First-principles data

When an In atom (bonded to 5 O at 1.99 to 2.41 Å) in amorphous InGaZnO4 of low density (4.75 g/cm³) (defect-free, quenched sample 2) is calculated with r²SCAN with semicore states (remark: such values missed their lab check, which had only other elements; a learned potential made the glass), the quadrupole coupling constant C_Q of ¹¹⁵In is -346 MHz.